SrLa2ZrO6 (R3) was studied in r²SCAN (remark: signs depend on the cell's orientation), where its electrons' part of the Pockels coefficient (r13) equals -0.24 pm/V, its electrons' part of the Pockels coefficient (r11) equals -0.29 pm/V, its electrons' part of the Pockels coefficient (r51) equals -0.25 pm/V, its electrons' part of the Pockels coefficient (r22) equals -0.01 pm/V, its electrons' part of the Pockels coefficient (r33) equals 0.13 pm/V and its electrons' part of the Pockels coefficient (r41) equals 0.00 pm/V. Ba2ZnSe2F2 (P-4m2) was studied in r²SCAN (remark: signs depend on the cell's orientation), where its electrons' part of the Pockels coefficient (r13) equals -0.51 pm/V and its electrons' part of the Pockels coefficient (r51) equals -0.63 pm/V. Within r²SCAN, Sr2LaNbN4 (Pmn21) (remark: signs depend on the cell's orientation) is found to have an electrons' part of the Pockels coefficient (r33) of 2.40 pm/V, an electrons' part of the Pockels coefficient (r23) of -1.11 pm/V, an electrons' part of the Pockels coefficient (r13) of -0.74 pm/V, an electrons' part of the Pockels coefficient (r42) of -1.01 pm/V and an electrons' part of the Pockels coefficient (r51) of -0.77 pm/V. Ga3AlP4 (P-43m) was studied in r²SCAN (remark: signs depend on the cell's orientation), where its electrons' part of the Pockels coefficient (r41) equals -1.78 pm/V. Within r²SCAN, BaP10 (Cmc21) (remark: signs depend on the cell's orientation) is found to have an electrons' part of the Pockels coefficient (r33) of -1.26 pm/V, an electrons' part of the Pockels coefficient (r42) of 0.69 pm/V, an electrons' part of the Pockels coefficient (r13) of -0.39 pm/V, an electrons' part of the Pockels coefficient (r23) of 0.95 pm/V and an electrons' part of the Pockels coefficient (r51) of -0.38 pm/V. Within r²SCAN, AlAs3O9 (Cc) (remark: signs depend on the cell's orientation) is found to have an electrons' part of the Pockels coefficient (r11) of 0.59 pm/V, an electrons' part of the Pockels coefficient (r42) of 0.65 pm/V, an electrons' part of the Pockels coefficient (r23) of 0.64 pm/V, an electrons' part of the Pockels coefficient (r13) of -0.27 pm/V, an electrons' part of the Pockels coefficient (r33) of -0.29 pm/V and an electrons' part of the Pockels coefficient (r31) of -0.25 pm/V. Ga2SiTe (I-42d) was studied in r2SCAN and r2SCAN+rVV10 (remark: signs depend on the cell's orientation), where its electrons' part of the Pockels coefficient (r41) equals 3.93 pm/V and its electrons' part of the Pockels coefficient (r63) equals 3.84 pm/V. Within r2SCAN and r2SCAN+rVV10, CaLa2Se4 (I-42d) (remark: signs depend on the cell's orientation) is found to have an electrons' part of the Pockels coefficient (r41) of -0.50 pm/V and an electrons' part of the Pockels coefficient (r63) of -0.51 pm/V.